Simulation summary

We ran LAK on r2SCAN geometries on an O atom (bonded to 2 Ga and 1 Zn; to 1 In and 2 Ga without the defect; 3.92 Å from the defect) at interstitial H (charge -1; as a hydroxyl; nearest metals In at 2.6 Å, Ga at 2.6 Å, Ga at 3.1 Å, In at 3.3 Å and Ga at 3.4 Å) in underdense amorphous InGaZnO4 of density 5.53 g/cm³ (remark: such values missed their lab check; a learned potential made the glass; metals trap two of the electrons, and in HSE06 such forms are almost never as stable as charge +1) and found that its quadrupole coupling C_Q of ¹⁷O is 4.57 MHz.